Simulation summary

| formula | method | remark | result |
|---|---|---|---|
| reaction TiCl* + H* → Ti* + HCl* on Si-terminated C54-TiSi2(111) | harmonic transition-state theory on optB88-vdW//rev-vdW-DF2 | the same calculation in rev-vdW-DF2 missed its lab check on barriers | log10 of the forward rate constant in s⁻¹ at 200 °C, per site at unit coverages -11.1; log10 of the forward rate constant in s⁻¹ at 300 °C, per site at unit coverages -6.9; log10 of the forward rate constant in s⁻¹ at 400 °C, per site at unit coverages -4.0; log₁₀(k_−1/s⁻¹), reverse step, per site with θ = 1 for each reacting adsorbate, T = 300 °C 11.5 |
| stack of monoclinic HfO2(001) between TaN(001) electrodes | LAK | one small model of the interface | excess Bader electrons on the electrode per unit interface area -1.49 per nm² |